{"compound": "In-Ga-Zn oxide (amorphous, 1:3:6 metal atomic ratio)", "system": "O atom (bonded to 4 Zn; 3.51 Å from the defect) at an O vacancy holding one H (charge -1; as H on metal; the missing O was bonded to 1 Ga and 3 Zn; nearest metals Zn at 1.5 Å, Ga at 1.7 Å, Zn at 2.0 Å, Zn at 2.3 Å and Ga at 3.5 Å)", "method": "LAK on r2SCAN geometries", "remark": "such values missed their lab check; a learned potential made the glass; metals trap two of the electrons, and in HSE06 such forms are almost never as stable as charge +1", "C_Q(¹⁷O) [MHz]": 1.92}
{"compound": "amino-functionalized (001) facet of monoclinic-phase HfO2, carrying 3.8 NH2 bridges and 3.8 OH bridges per nm²", "system": "F atom (bonded to Si; one of 2 alike) of intact adsorbed SiF4, surface coverage 0.95 nm⁻²", "method": "r2SCAN+rVV10", "remark": "the surface is metastable, as it has a lower form", "bond distance R(F–Si) [Å]": 1.64, "perpendicular height above the outermost heavy atom of the adsorbate-free substrate [Å]": 1.4}